Computed values

formula; symmetry; system; functional; remark; result
amorphous In-Ga oxide (In:Ga = 3:1); -; O atom (bonded to 3 In at 2.09 to 2.15 Å), defect-free, quenched sample 1; LAK on r²SCAN geometries; "such values missed their lab check; a learned potential made the glass"; nuclear quadrupole coupling constant C_Q of ¹⁷O 4.90 MHz
amorphous indium zinc oxide (In:Zn = 1:5 in atomic ratio) with interstitial fluorine; -; mean over sites, E_F = E_c, versus ½F2; HSE06; "a learned potential made the glass; not checked against measurements"; formation energy in charge state -1 -3.04 eV
single F atom inserted into amorphous Ta4N5; -; in one cell, at the highest saddle of the easiest endless path, with nearby atoms Ta 2.01, Ta 2.09, N 2.18, Ta 2.31 Å away, without zero-point energy; PBEsol on rescaled r²SCAN geometries; "not checked against measurements; an unconverged hop may be higher; for H in metallic glasses such barriers are mostly above the measured ones; a learned potential made the glass"; activation energy Q_p for permeation from gaseous F2 on a per-atom basis -1.43 eV
amorphous indium gallium zinc oxide with an atomic ratio of In:Ga:Zn = 3:1:1; -; "Zn atom (bonded to 4 O and 1 H; to 4 O without the defect; 1.85 Å from the defect) at interstitial H (charge -1; as H on metal; nearest metals In at 1.8 Å, Zn at 1.9 Å, Ga at 2.7 Å, In at 2.9 Å and In at 3.3 Å)"; HSE06 on r²SCAN geometries; "such values missed their lab check; a learned potential made the glass; usually not the lowest form at this charge; the sign means little, as η is near 1"; ⁶⁷Zn quadrupole coupling C_Q (eQV_zz/h) 10.8 MHz
amorphous-phase InGaZnO4; -; "O atom (bonded to 1 In, 2 Ga and 1 Zn; 2.71 Å from the defect) at an O vacancy holding one H (charge -1; as H on metal; the missing O was bonded to 2 In and 1 Ga; nearest metals In at 1.9 Å, In at 2.5 Å, Ga at 3.1 Å, Ga at 3.7 Å and Ga at 3.8 Å)"; HSE06 on r²SCAN geometries; "such values missed their lab check; a learned potential made the glass; it may ionize in a larger cell; metals trap two of the electrons, and in HSE06 such forms are almost never as stable as charge +1"; nuclear quadrupole coupling constant C_Q of ¹⁷O 3.40 MHz
hexagonal La2O3; -; niobium substituting for lanthanum; r2SCAN; this charge state isn't settled; "shortest Nb–O bond length, q = +3 1.89 Å; off-center displacement of Nb (charge state +3) 0.41 Å; shortest Nb–O bond length, q = 0 1.97 Å; off-center displacement of Nb (charge state 0) 0.54 Å"
dissociation of IrBr(CO)2⁻ into Ir(CO)2 and Br⁻ in the gas phase; -; -; ωB97M-V//ωB97X-D3(BJ); not checked against measurements; fragmentation energy at 0 K 2.04 eV
interstitial H near the interface of amorphous SiO2 on amorphous InGaZnO4; -; 0.3 Å into the amorphous SiO2 from interface 2, bonded to 1 O at charge +1, bonded to 1 In + 1 Zn at charge -1; r2SCAN; "one site in one model; shallow levels aren't counted; its depth differs with its charge"; Fermi-level-independent charge state in the band gap of amorphous InGaZnO4 1 e
clean Ru(0001); -; ordered monolayer of the alkyne C20H38 (R-C≡CH → RCC* + ½ H2, R = octadecyl), molecules packed at 3.97 per nm², 1 to a cell; rev-vdW-DF2; not checked against measurements; "energy of reaction per attached molecule starting from the unfunctionalised substrate and the gas (negative if downhill) -4.08 eV; ΔE_rxn per unit area (vs uncoated surface + gas, negative if exothermic) -16.2 eV/nm²; substrate workfunction (WF) before SAM deposition 5.39 eV"
SiCl3N(CH3)2(ads) → SiCl2N(CH3)2(ads) + Cl(ads) on CoSi2(110) with mixed Co/Si termination; -; -; rev-vdW-DF2; this method missed its lab check; "E_TS − E_IS, with the adsorbed reactant as initial state 0.37 eV; transition-state level on the energy profile, with the gas-phase reactant as zero -0.34 eV"
clean Cu(111); -; "C atom (in C2H6ClSi; bonded to 3 H and Si; one of 2 alike) of reacted SiMe2Cl2 (split into C2H6ClSi (on Cu) and Cl (on Cu)), surface coverage 1.14 nm⁻²"; PBEsol ΔSCF on r²SCAN+rVV10 geometries; "its lab check passed, but had no case like this; other products may be lower"; C 1s core-electron binding energy (CEBE) from E_F on a scale anchored to one measured line 283.69 eV
hydroxylated (-111) surface of monoclinic HfO2 with 2.3 terminal and 2.3 bridging OH groups per nm²; -; "F atom (bonded to N; one of 3 alike) of intact adsorbed NF3, surface coverage 0.76 nm⁻²"; r²SCAN ΔSCF on r²SCAN+rVV10 geometries; "not checked against measurements; at best metastable, as a reacted form is lower; less sure, as electrons probably drifted into a level that the hole pulls down"; "ΔE_B(F 1s) relative to N-bonded F in NF3 gas -1.26 eV; core-hole screening part of the F 1s CLS relative to F bonded to N in an isolated NF3 molecule -1.80 eV"
wurtzite BeO; -; phosphorus diffusing interstitially, path: the lowest for long-range travel, charge -1; HSE06; "a rival form or path lies close; not checked against measurements"; "pressure derivative of the migration barrier, dE_m/dP 0.9 Å^3; biaxial strain sensitivity of the activation energy for migration, (001) plane, tension positive -73 meV/%; smallest signed change in migration barrier per unit tensile strain over all orientations, uniaxial stress along [100] -75 meV/%; highest change in migration barrier per unit tensile strain over all orientations, uniaxial stress along [100] 12 meV/%"
bond cleavage in Mo(NH3)F2* yielding Mo(NH3)F* and F* on the Mo/N-terminated (001) facet of β-phase Mo2N; -; -; RPBE//rev-vdW-DF2; -; E_TS − E_IS, with the adsorbed reactant as initial state 0.85 eV
Al adatom on Al/Y-terminated C15 Al2Y(110); -; bulk-truncated surface, most stable termination; RPBE; "not checked against measurements; uses lower magnetic states in which it wasn't relaxed; this ideal face wouldn't be stable in equilibrium"; E_f^eff at 300 °C (relative to stoichiometric bulk) -0.08 eV
β-Si3N4(0001) with 6.0 NH2 and 6.0 NH per nm²; -; "gain peak (mostly the antisymmetric C-H stretch of CH3 bonded to O; the higher in wavenumber of 2 such) in the infrared difference spectrum (after less before, reacting groups only, field normal to the surface, 20 cm-1 line width) of the step N-H* + Hf(MeCp)2Me(OMe) → N-Hf(MeCp)2(OMe)* + CH4, 1.5 nm² cell"; r²SCAN+rVV10; "not checked against measurements; the product may have lower forms"; IR intensity gain per cell, expressed as a single line of equal peak height 25 km/mol
3C-SiC; F-43m; ruthenium substituting for silicon, BTE-RTA at 300 K, neutral defect density of 1e20 cm^-3; HSE06 (partly with r²SCAN force constants) + T-matrix and Boltzmann transport; "the same calculation in r2SCAN missed its lab check; may not be converged in the phonon mesh; from a small supercell, whose images affect the defect strongly"; "ν at 50% cumulative κ_L 2.7 THz; cutoff phonon mean free path for 50% accumulation of κ_lat 700 nm"
freestanding (001)-oriented nonpolar Pbcn ZrO2 thin film with a thickness of 6 cation layers; -; orientation given for a 5.0 × 5.6 × 5.2 Å bulk cell, each surface carrying 1 adsorbed H2O per 28 Å²; r²SCAN+rVV10; "not checked against measurements; the Pbcn crystal isn't quite a minimum; it may have no barrier to the lower form; only metastable"; "interlayer relaxation between cation layers 1 and 2 relative to the bulk (numbered from the surface, averaged over both faces) -1.7 %; interlayer relaxation between cation layers 2 and 3 relative to the bulk (numbered from the surface, averaged over both faces) 3.7 %; interlayer relaxation between cation layers 3 and 4 relative to the bulk (numbered from the surface, averaged over both faces) -6.1 %"
gas-phase reaction [LiMe]2 → 2 LiMe; -; -; PBE0-D3(BJ); -; "ΔH_298K of dissociation 191.8 kJ mol⁻¹; ΔS of reaction at T = 298 K and p = 1 bar 128 J/(mol K)"
amorphous Si2N2O with 1.7 NH2, 3.4 OH and 3.4 NH per nm²; -; "reaction Hf(NMe2)4 → HfC8H24N4(H)* (in which the surface's O-H bond parts, with what it took from the surface in brackets; Hf(NMe2)4 = tetrakis(dimethylamido)hafnium), 1.18 nm² cell"; optB88-vdW//r²SCAN+rVV10; "r2SCAN+rVV10 missed its lab check on barriers; from a constrained structure, not a true saddle; its edge-sharing tetrahedra may be unusually reactive; one patch of a glass that a learned potential made; the slab has a lower form"; ΔE‡ relative to the separated reactants -1.53 eV
CsCu4S3; P4/mmm; r2SCAN-relaxed structure; PBEsol; -; Fermi velocity averaged over the Fermi surface 2.52 ×10⁵ m/s
amorphous TiO2 with 4.1 OH per nm²; -; "reaction C5H13O3Si* + H2 → C5H14O3Si + H* at a full inhibitor layer of trimethoxy(propyl)silane (bound by Si(nPr)(OMe)3 + H* → SiC5H13O2* + CH4O; 2.0 per nm²), 1.46 nm² cell"; r²SCAN+rVV10; "this method missed its lab check on layers' densities and losses; one patch of a glass that a learned potential made"; "energy barrier with respect to the adsorbed state 1.90 eV; ΔE‡ relative to the separated reactants 1.79 eV; reaction energy to the adsorbed products, relative to the separated reactants 1.61 eV; reaction energy from the separated reactants to the separated products 2.79 eV; energy required to desorb the gaseous product 1.18 eV"
amorphous Al2O3 bearing 7.2 OH groups per square nanometer; -; "F atom (in a molecule with no bond to the surface; bonded to S; F-S 1.55 Å; one of 2 alike) of intact adsorbed SF4, surface coverage 0.90 nm⁻²"; r²SCAN on r²SCAN+rVV10 geometries; "one small patch, and a learned potential made the glass; the surface is metastable, as it has a lower form; partly dissociated, with a bond stretched by over 18%; at best metastable, as a reacted form is lower; less sure, as electrons probably drifted into a level that the hole pulls down"; "final-state partial charge on F from Bader analysis, including the charge of the core hole 0.04 e; adsorbate's uptake of Bader electrons in response to core ionisation (overstates the charge transfer) 0.30"
gaseous TaF4(OH); -; -; PBE0-D3(BJ); -; "electric dipole moment 2.15 D; E_HOMO -11.15 eV; calculated energy difference between the LUMO and the HOMO 8.92 eV; zero-point vibrational energy (ZPVE) 58.2 kJ mol⁻¹; molar entropy under standard conditions of pressure, 298 K 372 J/(mol K); harmonic frequency of the mode with the highest IR intensity 664 cm⁻¹"
Si(100)-(2×1), with one Br on each dimer atom; -; one impact of a neutral 5 eV H atom, incident along the normal, aimed at a point 0.1 Å from the highest Si atom, on a line that passes 0.77 Å from Br 2.1 Å above the top and 0.10 Å from Si at the top, slab at 0 K, depths below the host's highest atom, negative above it; r²SCAN molecular dynamics; one trajectory, not a mean; "projectile nearest-neighbour distance after 0.3 fs 3.16 Å; projectile nearest-neighbour distance after 2.3 fs 2.56 Å; projectile nearest-neighbour distance after 4.4 fs 1.97 Å; projectile nearest-neighbour distance after 6.4 fs 1.41 Å; projectile nearest-neighbour distance after 8.9 fs 1.16 Å; projectile nearest-neighbour distance after 11.1 fs 1.64 Å"
distorted cubic TaN(100), bare, with adsorbed H2O2; -; coverage 0.65 per nm², reacted: split into 2 × OH (on Ta), 1 O-O bond opened; rev-vdW-DF2; "the same calculation in r2SCAN+rVV10 missed its lab check; the thin slab distorts; the surface is metastable, as it has a lower form; other products may be lower"; reactive adsorption energy from the gas (negative if exothermic) -6.63 eV
an adlayer of CHC on Si-terminated HfSi(210) (axes b < c < a); -; 1.07 nm² cell; rev-vdW-DF2; -; "work function Φ at 6.5 nm⁻² 4.17 eV; layer-averaged Bader charge of the adsorbates at a surface density of 6.5 nm⁻² -1.63 e; work function Φ at 7.5 nm⁻² 4.23 eV; layer-averaged Bader charge of the adsorbates at a surface density of 7.5 nm⁻² -1.59 e; work function Φ at 8.4 nm⁻² 4.00 eV; layer-averaged Bader charge of the adsorbates at a surface density of 8.4 nm⁻² -1.36 e"
wurtzite GaN co-doped with Ca (8.33% of cation sites) and Hf (8.33% of cation sites); -; (0001) monodomain film, in-plane biaxial strain -2%, a single quasi-random Ga40Ca4Hf4N48 configuration; LDA; not checked against measurements; "piezoelectric stress constant e33 0.78 C/m²; piezoelectric stress constant e31 -0.62 C/m²; piezoelectric stress constant e15 -0.46 C/m²; e31,eff of a substrate-clamped thin film -0.90 C/m²"
monoclinic (P21/c) HfO2 with Mg on 9.38% of the cation sites and compensating vacancies on 4.69% of the O sites; -; stress-free, one quasi-random Hf29Mg3O61 cell; r²SCAN+rVV10; -; "mass density 9.488 g/cm^3; effective IR-active phonon frequency 345 cm⁻¹"
gaseous Zn(SMe); -; name: (methanethiolato)zinc; ωB97M-V//ωB97X-D3(BJ); -; "proportion of Zn 4s character in the extra electron's orbital in the optimised anion structure 48 %; proportion of S 3p character in the extra electron's orbital in the optimised anion structure 40 %; share of the attached electron's orbital in the relaxed anion not accounted for by the isolated atoms' occupied shells 8 %; RMS orbital radius of the additional electron in the relaxed negative ion 2.4 Å"
H interstitial in a stack of amorphous SiO2 between two TaN(001) electrodes with 4.0 more O per nm²; -; interface #1, 1.6 Å from the electrode's outermost atomic layer, 8.0×10¹³/cm²; LAK; "one site in one model; not checked against measurements"; formation energy with E_F at the electrode Fermi level, relative to H2 molecules -0.03 eV
OH⁻-induced splitting of the Si–N bond of the water-solvated silicon nitride cluster Si(NHSiH3)2(NH2)-NHSiH3; -; associative pathway, 3 additional explicit waters, etchant concentration 1 mol/L; ωB97M-V/SMD//B3LYP-D4; this method missed its lab check; "E_el(reactant complex) − E_el(separated reactants) -36.6 kJ mol⁻¹; electronic energy of the first transition state (Si-O bond formation) relative to the separated reactants -19.0 kJ mol⁻¹; electronic energy of the first intermediate (adduct) relative to the separated reactants -55.9 kJ mol⁻¹; ΔE(TS2, H transfer) relative to separated reactants -22.9 kJ mol⁻¹; electronic energy of the adduct intermediate IM2 with respect to the separated reactants -34.3 kJ mol⁻¹; ΔE(TS3, Si–N cleavage) relative to isolated reactants -31.0 kJ mol⁻¹"